First-principles data

subsurface interstitial F under the stepped Rh(211) surface, the most weakly bound atom of an adsorbed layer of 5.6 F atoms/nm² (4 per cell), with the others left on the surface, most stable site up to 2.15 Å deep by rev-vdW-DF2 (remark: metastable, as a structure with a displaced host atom lies lower) => vertical position of F above the clean surface's outermost atoms -1.93 angstrom, distance from the fluorine atom to its nearest rhodium neighbor 2.04 angstrom, distance between F and its nearest F neighbour in the adsorbed layer 4.71 angstrom, partial charge on F from Bader analysis -0.63 e